DFT results

| crystal | space group | case | functional | result |
|---|---|---|---|---|
| Ta2NbMo3 | No. 139 | -2.25% biaxial strain in (001), no Poisson relaxation | r²SCAN | density of states within about 0.4 eV of the Fermi level 0.657 states/eV per atom; energy relative to the unstrained cell 31.98 meV/atom; mean in-plane stress, positive in tension -14.06 GPa |
| Y8Fe2InGa5 | I4/mmm | on the lattice of Sc8Fe2InGa5 | r2SCAN+rVV10 | density of states within about 0.4 eV of the Fermi level 0.414 states/eV per atom |
| MnFe14Al | Cmmm | +1.5% uniaxial strain along [001] | optPBE-vdW | density of states within about 0.4 eV of the Fermi level 1.064 states/eV per atom; spin polarisation near the Fermi level 24.11 %; largest spin moment on one atom 2.173 μB |
| CaBi4O6Br2 | No. 139 | - | r²SCAN | density of states within about 0.4 eV of the Fermi level 0.118 states/eV per atom |
| LuSe5 | No. 63 | - | v2-sregTM | density of states within about 0.4 eV of the Fermi level 0.478 states/eV per atom |
| Mn2Ti3AlS8 | No. 166 | - | r²SCAN | density of states within about 0.4 eV of the Fermi level 0.410 states/eV per atom; spin polarisation near the Fermi level -90.54 %; largest spin moment on one atom 4.218 μB |
| Ti3Rh6SnPb2 | No. 71 | - | r2SCAN+SOC | density of states within about 0.4 eV of the Fermi level 0.543 states/eV per atom |
| Ti4CoNiAl5 | No. 6 | - | PBEsol | density of states within about 0.4 eV of the Fermi level 0.615 states/eV per atom |
| Mn3Al5 | No. 65 | - | PBEsol | density of states within about 0.4 eV of the Fermi level 0.549 states/eV per atom; largest spin moment on one atom 2.378 μB |
| Zr3PtNiAgAl3 | No. 174 | - | r²SCAN | density of states within about 0.4 eV of the Fermi level 0.541 states/eV per atom |
| In9SnBi2 | No. 123 | - | PBEsol | density of states within about 0.4 eV of the Fermi level 0.503 states/eV per atom |
| Co5PdAl6 | No. 65 | - | r²SCAN | density of states within about 0.4 eV of the Fermi level 0.380 states/eV per atom; spin polarisation near the Fermi level 38.79 %; largest spin moment on one atom 0.710 μB |